Calculated properties

[DSH] Li6NCl3 (#164), neutral chlorine-on-nitrogen antisite defect, 40-atom cell (remark: doubtful: a hybrid seldom loses a moment, so this one has probably kept a false state from its start): calculated gap between filled and empty levels = 0.000 eV, net spin moment of the cell = 0.000 μB, largest spin moment on one atom = 0.000 μB
[hybrid DFT (HSE06)] NbPd2, (010)-oriented film, about 10 Å thick: density of states within about 0.2 eV of the Fermi level = 0.550 states/eV per atom